[DFT (r2SCAN)] Zr2TiN2 (space group C2/m), (201) surface: E_vac − E_F = 2.79 eV